Simulation summary

1. amorphous SiO2 with 4.1 OH per nm², chlorotrimethylsilane adsorbed, 1.45 nm² cell: ωB97M-V//r2SCAN+rVV10 (remark: not checked against measurements; one patch of a glass that a learned potential made; the slab has a lower form) adsorption energy for molecular (undissociated) adsorption, negative if favorable -0.87 eV